With scalar-relativistic r2SCAN, we obtain for a neutral Li atom interacting with a neutral Os atom in vacuum (lowest electronic state found, spin-unrestricted) a spin-squared expectation value ⟨S²⟩ at 1.5 Å of 3.82, a spin-squared expectation value ⟨S²⟩ at 1.6 Å of 3.81, a spin-squared expectation value ⟨S²⟩ at 1.8 Å of 3.80 and a spin-squared expectation value ⟨S²⟩ at 2 Å of 3.80. Calculations on a neutral Ti atom interacting with a neutral I atom in vacuum (lowest electronic state found, spin-unrestricted) with scalar-relativistic r2SCAN yield a spin-squared expectation value ⟨S²⟩ at 2 Å of 3.77, a spin-squared expectation value ⟨S²⟩ at 2.2 Å of 3.77 and a spin-squared expectation value ⟨S²⟩ at 2.4 Å of 3.77. With scalar-relativistic r2SCAN, we obtain for a neutral Mg atom interacting with a neutral P atom in vacuum (lowest electronic state found, spin-unrestricted) a spin-squared expectation value ⟨S²⟩ at 0.4 Å of 1.63, a spin-squared expectation value ⟨S²⟩ at 0.45 Å of 0.76, a spin-squared expectation value ⟨S²⟩ at 0.5 Å of 0.75, a spin-squared expectation value ⟨S²⟩ at 0.6 Å of 0.76, a spin-squared expectation value ⟨S²⟩ at 0.7 Å of 0.76 and a spin-squared expectation value ⟨S²⟩ at 0.8 Å of 0.76. Calculations on an isolated pair of neutral Cs and Hf atoms (lowest electronic state found, spin-unrestricted) with scalar-relativistic r2SCAN yield a spin-squared expectation value ⟨S²⟩ at 0.9 Å of 0.76, a spin-squared expectation value ⟨S²⟩ at 1 Å of 0.76, a spin-squared expectation value ⟨S²⟩ at 1.1 Å of 0.76, a spin-squared expectation value ⟨S²⟩ at 1.2 Å of 0.77, a spin-squared expectation value ⟨S²⟩ at 1.3 Å of 3.77 and a spin-squared expectation value ⟨S²⟩ at 1.4 Å of 8.77.